Simulation summary

Formula & Space group & Case & Theory & Result \\
\hline
tetragonal NbHfSr$_{2}$O$_{6}$ & No. 123 & - & PBEsol & volume 13.4 Å³ per atom \\
orthorhombic Nb$_{2}$TiN$_{3}$ & No. 71 & +2% uniaxial strain along [001] & MACE-MPA-0 (machine-learned potential) & volume 10.5 Å³ per atom \\
orthorhombic SnZrHfSiO$_{8}$ & No. 47 & - & PBEsol & lattice constant a 3.092 Å; lattice constant b 6.601 Å; lattice constant c 6.702 Å; density 6.609 g/cm³; mean distance to the nearest neighbour 1.964 Å \\
trigonal Mo$_{3}$HfN$_{4}$ & No. 164 & - & PBEsol & volume 10.2 Å³ per atom \\
Ge$_{2}$SbScSe$_{5}$ & - & 2D slab, -2% biaxial strain in its plane & PBEsol & mean distance to the nearest neighbour 2.707 Å; height between the outermost atoms 13.21 Å; shortest distance from Se to its first shell of neighbours 2.586 Å; longest distance from Se to its first shell of neighbours 2.963 Å \\
hexagonal Fe$_{3}$Y$_{3}$Ge$_{2}$Si & No. 194 & - & PBE & largest spin moment on one atom 1.990 μB \\
Cd2SeTe & R3m & - & MACE-MPA-0 (machine-learned potential) & lowest optical phonon at the zone centre (negative if imaginary) 29.76 cm⁻¹ \\
CdB2ZrO6 & R-3 & - & MACE-MPA-0 (machine-learned potential) & volume 11.4 Å³ per atom \\